First-principles data

[r2SCAN meta-GGA] Sc-Al compound ScAl (space group Pm-3m), nickel diffusion via vacancies, substituting for Al, as a complex with a vacant Al site (remark: not checked against measurements; the whole cell distorts, so it may depend on the cell's size; activation energies built on it missed their lab check): migration barrier in all three dimensions = 2.39 eV, energy of the highest solute–vacancy exchange transition state above the lowest-energy solute–vacancy pair = 2.39 eV
[r²SCAN ΔSCF on r²SCAN+rVV10 geometries] hydroxylated wz-ZnO(0001) (5.6 μ-OH nm⁻²), N atom (in C5H13InNO; bonded to 3 C) of the adsorbed product of the step O-InMe(dmp)* + H2O → O-In(OH)(dmp)* + CH4 (earlier: InMe2(dmp) binds at O-H and loses Me as CH4; dmp = 3-dimethylaminopropyl), at a coverage of 0.92/nm² (remark: its lab check passed, but had no case like this; the slab has an unscreened polarization field; the slab's own field lowers the top's lines by roughly 0.2 eV against the substrate's; the product may have lower forms): N 1s BE (vs. E_vac of the adsorbate-free surface, one-point calibration to experiment) = 403.15 eV
[B3LYP-D4/C-PCM] the third transition state in the aqueous cleavage of the Si-O bond of Si(OH)2F-OSi(OH)3 (a cluster model of SiO2) by acid hydrolysis with H3O⁺, 1 further explicit water, etchant at 1 mol/L, associative path; at this point: H transfer: Si-O bond distance (bond to the leaving group) = 1.970 angstrom, magnitude of the imaginary vibrational frequency = 282 cm^-1
[RPBE//r²SCAN+rVV10] Si(110), with one H on each top Si atom, etch step (*Si)(*SiH)2Si• + FNO(g) → (*Si)(*SiH)2SiF + NO(g) (the dangling bond taking F from FNO), 1.25 nm² cell (remark: r2SCAN+rVV10 missed its lab check on barriers; other bonds change too; semilocal DFT tends to lower or remove radicals' barriers): TS energy relative to isolated reactants = -0.46 eV
[r²SCAN+rVV10] Q³ α-cristobalite SiO2(101) surface (4.9 SiOH nm⁻²), band of the O-H stretch of weakly hydrogen-bonded OH bonded to Si (one mode per cell) at the reacting site before the step O-MoCl4* + H2S → O-MoCl3(SH)* + HCl (earlier: MoCl5 binds at O-H and loses Cl as HCl), cell area 1.6 nm²: mean internuclear distance r of the bonds taking part in the stretch = 0.969 angstrom, Cartesian interatomic force constant along the bond = 47.0 eV/Å², dHB(H···O) = 2.28 angstrom
[DFT (PBEsol)] ruthenium at the symmetric [-111] tilt boundary Σ7 (321) of fcc rhodium, 1.23 solute atoms/nm² (remark: the same calculation in r2SCAN missed its lab check): segregation energy at the most stable site, relative to the most stable site in bulk Rh (negative = bound) = -0.03 eV
[rev-vdW-DF2] Ru(CH3NC(CH3)NCH2)(Me-amd)(CO)2 adsorbed on Ru(0001) precovered with 12.6 Si per nm², 1.59 nm² cell, Me-amd: N,N'-dimethylacetamidinate (remark: this method missed its lab check on clean surfaces; the surface itself rearranges; the layer rearranges into a higher form than its reference, and a lower one may exist; an adsorbed state may be short-lived; the layer has a lower arrangement that the search missed; the search may have missed a lower arrangement of the layer): formation energy w.r.t. Ru(s) + CH4(g) + NH3(g) + H2O(g) + H2(g) = 10.23 eV
[HSE06 on r²SCAN geometries] Ta_Ga-doped α-Ga2O3 (R-3c) at 6.25% Ga-site occupancy (2.6×10^21 cm^-3), periodic neutral impurities, r2SCAN lattice of the undoped host, spin-orbit coupling neglected (remark: not checked against measurements; dopant states pin the Fermi level, so the carrier count is an estimate): impurity scattering potential for electrons (rms matrix element times cell volume) at q = 0.86 Å⁻¹ and 1.91 eV from the conduction band edge = 16 eV Å³
[ωB97X-D3(BJ)] gaseous Ru(CH3O)(MeCp): electric dipole magnitude = 1.60 D
[PBEsol ΔSCF on r²SCAN geometries] rutile TiO2, complex of aluminum incorporated on the titanium sublattice and an oxygen vacancy, charge +1, atom: O with 1 Al at 1.87 Å and 2 Ti at 1.93 to 1.98 Å, 1.9 Å from the defect (remark: such values missed their lab check): binding-energy shift of the O 1s photoemission peak from its position in the defect-free material = 0.03 eV
[HISS + one-dimensional multiphonon theory with HSE06 coupling] alpha-Al2O3, rhenium incorporated on the aluminum sublattice, N↑ − N↓ equivalent to 0 μB at q = +4 and 1 μB at q = +3 (remark: an unsure charge correction; the repulsion is overstated; such values missed their lab check badly, and real capture can be far faster): direct non-radiative multiphonon capture cross-section for holes at 300 K, defect initially in charge state +3 = 1.6e-24 cm²
[PBEsol ΔSCF on r²SCAN+rVV10 geometries] clean (-111)-oriented monoclinic HfO2 surface, C atom (in C9H21O3Ti; bonded to 3 H and C; one of 6 alike) of the adsorbed product of the step Ti(OiPr)4 → Ti(OiPr)3* + OiPr*, at a coverage of 0.76/nm² (remark: not checked against measurements; the product may have lower forms): core-level C 1s binding-energy shift (relative to C bonded to 3 H and C in gaseous Ti(OiPr)4) = 0.01 eV
[HSE06 on r²SCAN+rVV10 geometries] wurtzite AlN alloyed with Be and Hf at 12.5% and 12.5% of the cation sites, respectively, zero stress, single Al36Be6Hf6N48 SQS, homogeneous polarization switching via the nonpolar h-BN-like phase: calculated band gap (at the transition state) = 2.59 eV
[r²SCAN+rVV10] short-circuited TiN(111)/wz-Al0.67Sc0.33N(0001)/TiN(111) heterostructure with each electrode terminated by its Ti plane, 8 cation planes thick, ordered alloy with zigzag chains of the rarer cation, rock-salt TiN strained to fit the film, single domain, with Ga in place of all the outermost cations at its top interface (remark: not checked against measurements; the electrode is strained by up to 5.6%; an interface reacted; carriers spilled into the film in r2SCAN+rVV10, so barriers and fields reflect a pinned band edge, not the interface): ΦBn(P↑) − ΦBn(P↓), averaged over both interfaces = 0.01 eV, first-order offset voltage applied to the top electrode to make Pup and P_down equally stable = 0.60 V
[DD-PBE0 on HSE06 geometries] gallium nitride GaN, platinum incorporated on the gallium sublattice, charge +2, spin 1/2, about Cs symmetry, nucleus: Pt with 4 N at 1.96 to 1.98 Å, part of the defect and with the most spin: Voronoi spin population of the atom = 0.402 electrons
[r2SCAN meta-GGA] titanium silicide TiSi (space group Pnma), (100) facet, FeB-type structure, axes b < c < a, 19.5 Å slab, with a stepped cut in a cell of 4.99 × 7.26 Å (remark: r2SCAN probably overstates the clean faces' magnetism): work function φ (the lower of its 2 distinct values) = 3.30 eV, work function φ (the higher of its 2 distinct values) = 4.97 eV